First-principles data

Compound; Space group; Case; Functional; Remark; Result
CoNi3Si8; Cmmm; V_Ni^{×} (site 1 of 2), 24-atom cell, from the pure elements; PBEsol; doubtful: it includes the strain energy of another functional's geometry; E_form 2.85 eV
BaThBr6; Pmma; Sc substituting for Th, 1 in 4; rVV10; doubtful; "net spin magnetisation per cell 0.439 Bohr magnetons; maximum spin magnetic moment on a single atom 0.054 Bohr magnetons"
MgAl; R-3m; Sn substituting for Al, 1 in 16; PBEsol; doubtful: it includes the strain energy of another functional's geometry; substitution energy -0.32 eV
Au5Ag(110) surface; C2/m; 8.2 Å film; PBE; doubtful: it includes the strain energy of another functional's geometry; specific surface energy 0.99 J m⁻²
Ba3N; P6_3/mcm; -; PBE; -; N(E) within ~0.4 eV of EF 0.874 states/eV per atom
Ga6Te3Se2S; -; nanosheet; PBE; -; highest Γ-point phonon frequency of the simulation cell 291.6 cm⁻¹
MnFeTe2; P-4m2; sheet, 1 layer; LDA; -; ΔEf 0.09 eV/atom
PdAu; R-3m; Pd_Au^{×}, 32-atom cell; r2SCAN+rVV10; doubtful; N(E) within ~0.4 eV of EF 0.653 states/eV per atom
lithium tetrafluoroaluminate; -; (110) slab, about 9 Å thick, with H for the outermost F; HSE06@PBE; -; theoretical direct gap Eg,dir 7.396 eV
Ir3Te2Se4; Cm; -; PET-MAD-S 1.6 (machine-learned potential); -; "transverse wave speed cT in a polycrystalline solid 2.231 km s⁻¹; Debye temperature ΘD from the average sound velocity 267.5 K"
InGa4P3As2; R3m; -; MACE-MPA-0+D3(BJ) (machine-learned potential); -; mean atomic volume 22.3 Å³ per atom
Rb5Sr2Bi3(100) surface; I4/mmm; 5.9 Å film; PBEsol; -; "mean nearest-neighbour distance 3.532 Å; height difference between the highest and lowest nuclei in the film 9.015 Å; shortest interatomic distance 3.309 Å"
ZrTi2SnTe8; P2/m; nanosheet, 3 layers; LDA; -; E_vac − EF 5.26 eV
W2S3Se; Cm; -; HSE06@PBE; -; theoretical direct gap Eg,dir 2.043 eV
Mg3CdO4; P-43m; -; MACE-MPA-0+D3(BJ) (machine-learned potential); -; ΔEf -2.38 eV/atom
PbZnO2; P4/nmm; neutral Zn vacancy, 32-atom cell; vdW-DF-cx; doubtful: the moment doesn't fit the electron count, so bands are partly filled on this k-mesh; "theoretical maximum gap around the Fermi energy 0.981 eV; theoretical HOMO-LUMO energy gap ΔEHL 0.000 eV"